First-principles data

Compound; Symmetry; Case; Functional; Remark; Lowest optical phonon at the zone centre (negative if imaginary) [cm⁻¹]
C4H12Br4CuN2; C2/c; at 3 GPa; SevenNet-0+D3(BJ) (machine-learned potential); -; 34.54
HfU2; #191; -; HSE06 hybrid DFT; -; 97.43
TiK2Br4I2; #12; -; DFT (PBEsol); -; 24.49
Ga2Au2Ni3; #166; -; HSE06 hybrid DFT; -; 60.31
PtRb4As2; #166; -; PET-OMat-S (machine-learned potential); -; 36.75
Pb3Ge12Si; #160; -; PET-MAD-S 1.6 (machine-learned potential); -; 21.03
TaPtSe2Te2; P-3m1; -; rVV10; -; 23.63
Sr2SeI2; #166; -; BEEF-vdW; -; 40.83
Al3GaP3Sb; #160; -; DFT-LDA; -; 89.00
GaZn2AgO4; #121; -; SevenNet-0 (machine-learned potential); -; 66.57
Mg2Cu4SiGeS8; #38; -; SevenNet-l3i5 (machine-learned potential); -; 53.83
Cd5ZnS2Te4; P3m1; -; SOGGA; -; 17.31
NbTa2Ge3C6; #156; -; DFT (PBEsol); -; 36.91
CuRb5O2Te; #123; -; SevenNet-0 (machine-learned potential); -; 41.10
BiNa2LaS4; #10; -; MACE-MPA-0 (machine-learned potential); -; 44.58
MgSr4O5; #87; -; MACE-MPA-0 (machine-learned potential); -; -210.7
Nb2Ta5; I4/mmm; -; MACE-MPA-0 (machine-learned potential); -; 38.93
AgRb5O2Te; #123; -; MACE-MPA-0 (machine-learned potential); -; 40.77
Fe6CoNi5; P2/m; -; PET-OMat-S (machine-learned potential); -; 101.4
CoCu4Al2; R-3m; -; EAM (force field); doubtful: it relaxed to a cell whose proportions differ from the given one's by over 8%; 37.48
Pt3Nb2; #139; -; PET-OMAD-S (machine-learned potential); -; 69.69
CdAuCaGe2; #119; -; MACE-MPA-0 (machine-learned potential); -; 33.01
InNi2PdSb; #156; -; DFT (PBEsol); -; 88.91
AuLa2LiO2Te2; #115; -; MACE-MPA-0+D3(BJ) (machine-learned potential); -; 35.03
Sc5Sb4Se; #71; -; MACE-MPA-0 (machine-learned potential); -; 59.80
Pb2FeTaO6 (lead ferrotantalate); #25; -; MACE-MPA-0 (machine-learned potential); not the ground state; -32.54
Pd3Pt3Si8; P2/m; -; PET-OMat-S (machine-learned potential); -; 11.12
InCs2H5; #123; -; vdW-DF2; -; -44.08
MoNb4Si3C8; #156; -; PET-OMat-S (machine-learned potential); -; 30.70
Au2Ca2AsSb; #156; -; MACE-MPA-0 (machine-learned potential); -; 42.23
BeSnPb2Te4; #12; -; SevenNet-l3i5 (machine-learned potential); -; -216.6
NiRbO6I; #149; -; PBEsol+U; -; 69.57